Within HISS, In-site As near the HfO$_{2}$/InAs(001) interface with indium-terminated InAs (within the InAs layer, 0.9 Å from its lower (001) face (cation-terminated) adjoining HfO$_{2}$ at interface 2, first shell 2 As + 2 O) (remark: one site in one model; shallow levels aren't counted) is found to have a stable charge across the gap of InAs of 2 e.